Computed values

## Ta$_{2}$Nb$_{2}$PN$_{3}$ (space group #5)
DFT-PBEsol results
E$_{mix}$ (ref. TaNbP$_{2}$ and TaNbN$_{2}$, both Imm2): 261.4 meV per atom

## TaNbPN (space group P1)
RPBE results
remark: doubtful: it includes the strain energy of another functional's geometry
E$_{mix}$ (ref. TaNbP$_{2}$ and TaNbN$_{2}$, both Imm2): 321.2 meV per atom

## Ta$_{2}$Nb$_{2}$P$_{3}$N (space group #5)
DFT-PBE results
remark: doubtful: it includes the strain energy of another functional's geometry
E$_{mix}$ (ref. TaNbP$_{2}$ and TaNbN$_{2}$, both Imm2): 207.3 meV per atom